Simulation summary

Ru15O32 (Fmmm), double counting: fixed, bands: pbesol, kelvin: 600 | PBEsol+DMFT at 600 K with a fixed double counting, paramagnetic | DMFT gap in the paramagnetic phase 0.0 eV | ratio of the DMFT effective mass to the band mass 1.56 | DMFT Sommerfeld coefficient C<sub>el</sub>/T per formula unit 174.9 mJ/(mol K²) | max. long-lived local moment m<sub>z</sub> (DMFT, PM phase) 0.80 μ_B | largest single-axis instantaneous local moment from dynamical mean-field theory 1.70 μ_B